Calculated properties

silanol-terminated SiO2 (α-cristobalite, (101) face) with 4.9 single ≡Si–OH sites per nm², C atom (in C10H28GeO2SbSi2; bonded to 3 H and C; one of 2 alike) of the adsorbed product of the step O-Ge(OEt)3* + Sb(SiMe3)3 → O-Ge(OEt)2(Sb(SiMe3)2)* + SiMe3(OEt) (earlier: Ge(OEt)4 binds at O-H and loses OEt as EtOH), areal coverage of 0.61 per square nanometer by HSE06 ΔSCF on r2SCAN+rVV10 geometries (remark: its lab check passed, but had no case like this; the product may have lower forms; less sure, as electrons probably drifted into a level that the hole pulls down) → C 1s binding energy (referenced to the vacuum level of the adsorbate-free surface, calibrated to one measured line) 290.33 eV
bare monoclinic HfO2(001), C atom (bonded to H, 2 C and Ru, and to Hf of the surface; one of 2 alike) of intact adsorbed RuCp2, coverage 0.95 per nm² by PBEsol ΔSCF on r2SCAN+rVV10 geometries (remark: its lab check passed, but had no case like this; the surface is metastable, as it has a lower form; a bond of the surface opens) → C 1s binding energy (referenced to the vacuum level of the adsorbate-free surface, calibrated to one measured line) 290.80 eV